Formula; Symmetry; System; Theory; Nearest-neighbor Pd-S distance (charge state +2) [angstrom]; Nearest-neighbor Pd-S distance (charge state +1) [angstrom]; Nearest-neighbor Pd-S distance (charge state 0) [angstrom]
Ge4 S3 Se1; P1̄, triclinic; Pdᵢ center, ordered alloy; DD-RSH-CAM; 2.36; 2.35; 2.29